monoclinic CsTlGeSeS₂ (space group C2/m, #12) | r2SCAN+rVV10 | distance to the next valence band: 0.05 eV
monoclinic BaCuScTe₃ (space group P2₁/m, #11) | r2SCAN+rVV10 | distance to the next valence band: 0.17 eV
cubic CdO2 (space group Pa-3) | r2SCAN | distance to the next valence band: 0.00 eV
C13H12ClN3O4 (space group C2/c) | r2SCAN+rVV10 | distance to the next valence band: 0.09 eV
trigonal Ba₃La₂MoO₉ (space group P-3m1, #164) | r2SCAN | distance to the next valence band: 0.00 eV
monoclinic TlPbPO₄ (space group P2₁/m, #11) | r2SCAN+rVV10 | distance to the next valence band: 0.00 eV
cubic Ba₂ScAsO₆ (space group Fm-3m, #225) | r2SCAN | distance to the next valence band: 0.00 eV
monoclinic C₁₀H₁₈Cl₂N₂O₄Zn (space group C2/c, #15) | r2SCAN+rVV10 | distance to the next valence band: 0.00 eV
ThH2I2 (space group R-3m) | r2SCAN+rVV10 | distance to the next valence band: 0.00 eV
rhombohedral CaIn₂TiO₆ (space group R3, #146) | r2SCAN | distance to the next valence band: 0.00 eV
monoclinic Ca₂InVO₆ (space group P2₁/c, #14) | r2SCAN | distance to the next valence band: 0.00 eV
elpasolite Cs₂NaLaF₆ | r2SCAN | distance to the next valence band: 0.00 eV
monoclinic K₄Ge₂O[B₄O₈(OH)]₂ (space group C2/c, #15) | r2SCAN | distance to the next valence band: 0.00 eV
rhombohedral K₂Mg(SeO₃)₂ (space group R-3m, #166) | r2SCAN | distance to the next valence band: 0.20 eV
orthorhombic ReO₂Cl₃ (space group Pnnm, #58) | r2SCAN+rVV10 | distance to the next valence band: 0.00 eV
rhombohedral Cs₂KGa₃F₁₂ (space group R-3m, #166) | r2SCAN | distance to the next valence band: 0.00 eV
tetragonal Zn₂PtO₄ (space group P4₃22, #95) | r2SCAN | distance to the next valence band: 0.00 eV
monoclinic ordered AuInSe₀.₅S₁.₅ (space group C2, #5) | r2SCAN+rVV10 | distance to the next valence band: 0.16 eV
wendwilsonite (Ca₂Mg(AsO₄)₂·2H₂O) | r2SCAN | distance to the next valence band: 0.00 eV
monoclinic CsHIF (space group Cm, #8) | r2SCAN+rVV10 | distance to the next valence band: 0.04 eV
monoclinic ordered Cs₀.₅Na₀.₅Ge (space group P2₁/c, #14) | r2SCAN | distance to the next valence band: 0.00 eV
orthorhombic SrTa₂N₄ (space group Cmcm, #63) | r2SCAN | distance to the next valence band: 0.00 eV
monoclinic Tl₃Cd₂SbO₆ (space group C2/m, #12) | r2SCAN | distance to the next valence band: 0.25 eV
tetragonal terbium thiophosphate (space group I4₁/acd, #142) | r2SCAN | distance to the next valence band: 0.00 eV